First-principles data

BSb (space group P-6m2, #187) | rev-vdW-DF2 | volume 23 Å³/atom
MoS2, sheet, on the lattice of MoSe2 | DFT (PBEsol) | electron affinity 4.8 eV
VMnSr2O6 (space group C2/m, #12) | PBE+U | formation energy -2.7 eV/atom
AlScY2O6 (space group P-6m2, #187) | DFT (PBEsol) | formation energy -3.5 eV/atom
Na3AsSe4 (space group I-43m) | DFT (PBEsol) | formation energy -0.7 eV/atom
BiAg6SbSe6 (space group R3, #146) | DFT (PBE) | hole mass (harmonic mean over directions) 0.474 m_e
InSbI6 (space group R3, #146) | r2SCAN+D3(BJ) | calculated smallest direct gap 1.878 eV
AlGaInP3 (space group P3m1, #156), +0.75% equibiaxial strain in (11-20) | PBE+D3(BJ) | hole mass (harmonic mean over directions) 0.274 m_e